Q: What does TASK give for N on O's site with added H near the interface of amorphous SiO2 on amorphous InGaZnO4 (1.3 Å into the amorphous InGaZnO4 from interface 1) (remark: one site in one model; one charge is only metastable; the glass itself may hold the carrier; the passivant doesn't stay bonded at the defect; includes a wider rearrangement of the stack; an unsure charge correction; its depth differs with its charge; the same calculation in HSE06 missed its lab check)?
A: The transition level above valence band of amorphous InGaZnO4 (+3/+2) is -0.02 eV.

Q: What does HSE06 give for C_O with added H near the a-Al2O3/a-InGaZnO4 interface (1.2 Å into the amorphous InGaZnO4 from interface 1) (remark: one site in one model; one charge is only metastable; the glass itself may hold the carrier; the passivant doesn't stay bonded at the defect; includes a wider rearrangement of the stack; its depth differs with its charge; this method missed its lab check)?
A: The transition level above valence band of amorphous InGaZnO4 (+5/+1) is 3.08 eV and the transition level above valence band of amorphous InGaZnO4 (+1/-1) is 3.35 eV.

Task: estimate the HSE06 result for C on O's site with added H near the interface of amorphous HfO2 on amorphous InGaZnO4 (1.0 Å into the amorphous InGaZnO4 from interface 2) (remark: one site in one model; one charge is only metastable; includes a wider rearrangement of the stack; this method missed its lab check).
Answer: transition level above valence band of amorphous InGaZnO4 (+3/+2) 3.72 eV